DFT results

At the r²SCAN level, Sc2CuAg (Fm-3m) shows a wavelength of the dip in reflectivity of 510 nm and a dip reflectivity R_dip of 29 %.

According to r²SCAN, Ca2Ga3Ge (Cm) has a wavelength of the dip in reflectivity of 580 nm and a dip reflectivity R_dip of 49 %.

At the r²SCAN level, CaLaNiAu (#38) shows a wavelength of the dip in reflectivity of 460 nm and a dip reflectivity R_dip of 51 %.

According to r²SCAN, CsCl-type TiRe has a wavelength of the dip in reflectivity of 650 nm and a dip reflectivity R_dip of 42 %.

According to r²SCAN, CaMgAl (#74) has a wavelength of the dip in reflectivity of 700 nm and a dip reflectivity R_dip of 66 %.

At the r²SCAN level, CoRh2Ga8 (C2/m) shows a wavelength of the dip in reflectivity of 630 nm and a dip reflectivity R_dip of 49 %.

According to r²SCAN, Rh2GaB2 (#139) has a wavelength of the dip in reflectivity of 570 nm and a dip reflectivity R_dip of 31 %.

According to r²SCAN, NbWMo (P3m1) has a wavelength of the dip in reflectivity of 500 nm and a dip reflectivity R_dip of 55 %.